Task: estimate the r2SCAN result for Mg_Al in zinc-blende AlP (net charge -1 e).
Answer: off-center displacement of Mg 0.00 Å